First-principles data

* tetragonal Zr8Pd (I4/mmm), with the lattice vectors of Ta8Pd: PET-MAD-S 1.6 (machine-learned potential) lowest optical phonon frequency at Γ (imaginary shown as negative) 44.76 cm^-1
* rhombohedral InSb3SeTe5 (R3m): rVV10 lowest optical phonon frequency at Γ (imaginary shown as negative) 19.01 cm^-1
* trigonal CuGeBi (P3m1): DFT-HSE06 lowest optical phonon frequency at Γ (imaginary shown as negative) 85.76 cm^-1
* orthorhombic Ga3AlBP5 (Imm2): PET-MAD-S 1.6 (machine-learned potential) lowest optical phonon frequency at Γ (imaginary shown as negative) 85.43 cm^-1, κ_l,avg (300 K) 31.72 W/(m·K), direction-averaged lattice contribution to the thermal conductivity at 300 K with every element isotopically pure 33.05 W/(m·K)
* triclinic Cs2Nb2TeSSe4 (P1): DFT-r2SCAN lowest optical phonon frequency at Γ (imaginary shown as negative) 31.41 cm^-1
* orthorhombic Hf3Au6Zn2Ga (Immm): DFT-r2SCAN lowest optical phonon frequency at Γ (imaginary shown as negative) 23.44 cm^-1
* rhombohedral GeTe, applied [0001]–[1-100] shear of +2.25%: AM05 lowest optical phonon frequency at Γ (imaginary shown as negative) 72.69 cm^-1
* trigonal MgCdSnS3 (P3m1): PET-OMat-S (machine-learned potential) lowest optical phonon frequency at Γ (imaginary shown as negative) 59.50 cm^-1
* trigonal CsKAsH (P3m1): MACE-MPA-0 (machine-learned potential) lowest optical phonon frequency at Γ (imaginary shown as negative) 42.89 cm^-1
* tetragonal LaCoSn5 (P4/mmm): DFT-HSE06 lowest optical phonon frequency at Γ (imaginary shown as negative) -37.82 cm^-1
* orthorhombic Ba2SrS3 (Immm): DFT-r2SCAN lowest optical phonon frequency at Γ (imaginary shown as negative) 77.85 cm^-1, ⟨ε_∞⟩ 4.357, long-wavelength refractive index n_∞ averaged over polarisation directions 2.087
* LaMnNbO6 (P312): PET-OMat-S (machine-learned potential) lowest optical phonon frequency at Γ (imaginary shown as negative) 69.27 cm^-1
* cubic CaAg2Sn (Fm-3m): PET-MAD-S 1.6 (machine-learned potential) lowest optical phonon frequency at Γ (imaginary shown as negative) 78.91 cm^-1
* rhombohedral Sc2InO (R-3m): DFT-r2SCAN lowest optical phonon frequency at Γ (imaginary shown as negative) 102.2 cm^-1, phonon-limited basal-plane resistivity at 300 K 12.60 μΩ cm, e-ph resistivity at 300 K (I ∥ c) 61.01 μΩ cm, λ_e-ph 0.240, electronic mean free path ℓ at 300 K 13.16 nm
* orthorhombic Sc3Sb2Se (Immm), -3.6% uniaxial deformation along [100]: DFT-PBEsol lowest optical phonon frequency at Γ (imaginary shown as negative) 56.72 cm^-1
* InSiTe2S (C2), at 0.5 GPa: HSE06+D3(BJ) lowest optical phonon frequency at Γ (imaginary shown as negative) 36.49 cm^-1
* tetragonal Ta2RuNi (P4/mmm): DFT-r2SCAN lowest optical phonon frequency at Γ (imaginary shown as negative) 95.66 cm^-1
* SrCd3S4 (P4/mmm): DFT-PBEsol lowest optical phonon frequency at Γ (imaginary shown as negative) 33.97 cm^-1
* rhombohedral Sn2O3 (R-3), biaxially strained by +2.4% in the (0001) plane: r2SCAN+rVV10 lowest optical phonon frequency at Γ (imaginary shown as negative) 114.1 cm^-1
* Pt2Ag2Zn (I4/mmm): PET-OMat-S (machine-learned potential) lowest optical phonon frequency at Γ (imaginary shown as negative) 61.63 cm^-1
* C49 HfSi2, biaxially strained by +1.5% in the (010) plane: DFT-PBEsol lowest optical phonon frequency at Γ (imaginary shown as negative) 108.5 cm^-1
* orthorhombic PtGe2 (Pnnm): HSE12s lowest optical phonon frequency at Γ (imaginary shown as negative) 75.45 cm^-1
* orthorhombic BaSrAu4 (Immm): MACE-MPA-0 (machine-learned potential) lowest optical phonon frequency at Γ (imaginary shown as negative) 24.70 cm^-1
* monoclinic TiGeN2O (Cc): DFT-HSE06 lowest optical phonon frequency at Γ (imaginary shown as negative) 136.5 cm^-1